Task: estimate the r²SCAN+U+rVV10 result for MnVO4 [C2/c].
Answer: net moment 0.00 μB per atom

Task: estimate the r2SCAN result for GaGe2 [I41/amd].
Answer: density 5.15 g/cm³, energy above competing phases 81 meV/atom, cohesive energy 3.44 eV/atom and states at Fermi level 0.29 per eV per atom

Experiment gives BiTe (P-3m1) a density of 8.16 g/cm³ (tsumoite, measured specific gravity).
Q: What does r²SCAN+rVV10 give for tsumoite (bismuth monotelluride)?
A: The density is 8.00 g/cm³, the energy above competing phases is 3 meV/atom, the cohesive energy is 2.75 eV/atom and the states at Fermi level is 0.02 per eV per atom.

Q: What does HSE06+D3 give for AgCuF$_6$ [R-3, rhombohedral]?
A: The energy of formation is -1.13 eV per atom.

Task: estimate the r²SCAN+U result for RbCrF$_5$ [P4/m, tetragonal].
Answer: energy of formation -2.86 eV per atom

Q: What does r2SCAN give for silver indium ditelluride (AgInTe$_2$) [I4$_1$/amd, tetragonal]?
A: The net moment is 0.00 μB per atom.

Q: What does r2SCAN give for NaLi2Mg2H7 [I4/mmm]?
A: The shear modulus is 31 GPa and the Young's modulus is 74 GPa.

Task: estimate the r2SCAN result for Zr$_4$MoBeSi$_2$ [I4/mcm, tetragonal].
Answer: density 6.21 g/cm³, energy above competing phases 126 meV/atom, cohesive energy 5.75 eV/atom and states at Fermi level 0.63 per eV per atom

Q: What does r²SCAN+rVV10 give for Cu$_3$Mo$_2$Cl$_9$ [Cm, monoclinic]?
A: The volume is 21.3 Å³ per atom.

Task: estimate the r²SCAN+U+V (U and V by linear response) result for RbMo2F7 [Fm-3m] (element: Mo).
Answer: largest moment of an atom by r2SCAN+U+V 1.76 μB

Task: estimate the PBE result for BaGaGeH [P3m1, trigonal].
Answer: energy of formation -0.51 eV per atom

Q: What does r2SCAN give for Cr$_2$SeSBr [Pnma, orthorhombic]?
A: The energy of formation is -0.92 eV per atom.

Q: What does r2SCAN give for Al$_2$ReO$_6$ [P-31m, trigonal]?
A: The density is 6.70 g/cm³, the energy above competing phases is 112 meV/atom, the cohesive energy is 6.04 eV/atom and the states at Fermi level is 0.26 per eV per atom.

Q: What does r2SCAN give for NaIn$_2$AlF$_6$ [Fm-3m, cubic]?
A: The energy of formation is -2.87 eV per atom.

Q: What does r2SCAN give for ZnPt(CN)$_2$ [Cmcm, orthorhombic]?
A: The calculated least direct gap is 0.49 eV.

Q: What does r2SCAN give for TlBa$_2$SbO$_6$ [Fm-3m, cubic]?
A: The energy to give off O2 is 3.12 eV per molecule and the mass that the first step gives off as O2 is 2.3 %.

Q: What does r²SCAN+U give for Fe$_2$AlO$_4$ spinel?
A: The density is 4.72 g/cm³ and the energy above competing phases is 62 meV/atom.

Task: estimate the r2SCAN result for La$_2$AlMoO$_6$ [R-3, rhombohedral].
Answer: largest atomic moment 1.56 μB, magnetisation 0.00 T and lead of parallel spins over the best other order -11.6 meV per magnetic atom

Task: estimate the a fit to the RPA's screening (on r²SCAN's bands) result for Hg$_3$Ga$_4$Se$_9$ [C2, monoclinic].
Answer: inverse range of the screening 1.20 Å⁻¹

Q: What does r²SCAN+U give for SrHf(BO$_3$)$_2$ [R-3, rhombohedral]?
A: The energy of formation is -3.29 eV per atom.

Task: estimate the r2SCAN result for Fe$_2$Ga$_9$ [I4/mmm, tetragonal].
Answer: volume 16.8 Å³ per atom

Q: What does r²SCAN+U give for Cs3CoFeO5 [Pm]?
A: The volume is 21.8 Å³ per atom.

Task: estimate the r2SCAN result for zinc(II) sulfate (ZnSO$_4$) [P-43n, cubic].
Answer: net moment 0.00 μB per atom

Task: estimate the HSEsol result for cesium hexabromotantalate(V) (CsTaBr$_6$) [C2/c, monoclinic].
Answer: volume 33.5 Å³ per atom